trigonal RuNi (P3m1), Cu on the Ni site (Cu(Ni)) (site 3 of 4), x_Cu = 6.25%; HSE06; density of states within about 0.4 eV of the Fermi level 0.705 states/eV per atom
monoclinic Ge₃Se₂Te (0 1 0) (P2₁/m), film thickness 8.1 Å; HSE06; calculated band gap 0.90 eV
monoclinic Zr₃Ni₂Si₄ (0 1 0) (C2/m), film thickness 7.8 Å; HSE12s; work function 4.33 eV
InCuSnS3 (Ama2); r2SCAN; median energy of the optical transitions 3.722 eV
Sr3MgAl8 (R3m), neutral Mg vacancy, 48-atom cell; HISS; density of states within about 0.4 eV of the Fermi level 0.431 states/eV per atom
tetragonal Ca₄BiTe₂Br (1 0 0) (I4/mmm), film thickness 6.3 Å; HSE06; surface energy 0.30 J/m²
RbCo3O6 (C2/m), (010) surface, 4.2 Å film; PBEsol; density of states within about 0.2 eV of the Fermi level 0.657 states/eV per atom; spin polarisation near the Fermi level -56.02 %; largest spin moment on one atom 1.752 μB
hexagonal CsVI₃ (101̄0) (P6₃/mmc), film thickness 20.7 Å; HSE12 (remark: not the ground state); calculated band gap 4.21 eV